DFT results

According to transition-state theory on optB88-vdW//r2SCAN+rVV10, the reaction OH* + toluidine → C7H8N* + H2O (toluidine = p-toluidine) on OH-terminated amorphous SiO2 (4.1 OH nm⁻²) (A = 1.45 nm², P = 10 Pa) (remark: r2SCAN+rVV10 missed its lab check on sticking probabilities; one patch of a glass that a learned potential made; the slab has a lower form) has an Arrhenius activation energy for reaction from the adsorbed state (250 °C) of 1.68 eV, a log10 of the forward rate constant from the adsorbed state (s⁻¹) at 250 °C of -4.0, a base-10 logarithm of the reverse rate coefficient in s⁻¹ at 250 °C of 2.1 and a log10 γ (γ = reaction probability per collision) at 250 °C of -10.3.